According to r²SCAN+rVV10, the SnS-type SnTe monolayer (at +2% biaxial strain, in a form with the cell's two metals shifted opposite ways, on the polar form's lattice) (remark: not checked against measurements) has an energy relative to the polar form of 46.82 meV per 4-atom cell. According to PBEsol, an SnS-type monolayer of GeSe (at +4% strain along the zigzag axis with the other axis held, in a form with the polar displacement turned along the zigzag axis, on the polar form's lattice) (remark: not checked against measurements) has an energy relative to the polar form of -8.55 meV per 4-atom cell. At the r²SCAN+rVV10 level, the SnS-type SnSe monolayer (at +2% strain along the zigzag axis with the other axis held, in a form with no polar shift, on the polar form's lattice) (remark: not checked against measurements) shows an energy relative to the polar form of 83.68 meV per 4-atom cell. According to r2SCAN, the SnS-type GeS monolayer (at -2% biaxial strain, in a form with the polar displacement turned along the zigzag axis, on the polar form's lattice) (remark: not checked against measurements; the gap closes away from the polar form, so it's sensitive to the k-mesh) has an energy relative to the polar form of 900.72 meV per 4-atom cell. According to r2SCAN, monolayer SnS in the SnS-type structure (strain: -2% biaxial, structure: nonpolar, lattice: as in the polar phase) (remark: not checked against measurements) has an energy relative to the polar form of 163.59 meV per 4-atom cell.